First-principles data

At the PET-OMAD-S (machine-learned potential) level, the titanium nitride TiN (+1.5% uniaxial strain along [111], other dimensions held) shows an elastic strain energy of 3.026 meV atom⁻¹ and a uniaxial tensile stress (negative in compression) of 6.879 GPa. According to rigid-ion Morse (force field), zinc-blende ZnO (+3% biaxial strain in the (111) plane) has an elastic strain energy of 16.14 meV atom⁻¹ and a ⟨σ∥⟩ (tension positive) of 7.197 GPa. At the PBE level, rock-salt PbTe (-1% biaxial strain in the (110) plane) shows an elastic strain energy of 1.764 meV atom⁻¹ and a ⟨σ∥⟩ (tension positive) of -0.793 GPa. According to PBEsol, Mg4SSeTe2 in P-42m (-0.5% biaxial strain in the (001) plane) has an elastic strain energy of 0.173 meV atom⁻¹ and a ⟨σ∥⟩ (tension positive) of -0.189 GPa. According to MACE-MPA-0 (machine-learned potential), Li2TaNbO6 in R3 (-4.5% uniaxial strain along [11-20]) has an elastic strain energy of 12.72 meV atom⁻¹ and a uniaxial tensile stress (negative in compression) of -8.293 GPa. At the rigid-ion Morse (force field) level, the magnesium zinc oxide Mg₃ZnO₄ in Cmmm, No. 65 (-3% biaxial strain in the (001) plane) shows an elastic strain energy of 19.65 meV atom⁻¹ and a ⟨σ∥⟩ (tension positive) of -11.61 GPa. According to MACE-MPA-0 (machine-learned potential), alpha-Si₃N₄ in P31c, No. 159 (+1% biaxial strain in the (11-20) plane, other dimensions held) has an elastic strain energy of 3.525 meV atom⁻¹ and a ⟨σ∥⟩ (tension positive) of 5.190 GPa. At the CHGNet 0.3.0 (machine-learned potential) level, the Ta-Fe compound Ta₇Fe₆ in R-3m, No. 166 (+1.6% biaxial strain in the (0001) plane, other dimensions held) shows an elastic strain energy of 10.58 meV atom⁻¹ and a ⟨σ∥⟩ (tension positive) of 6.909 GPa.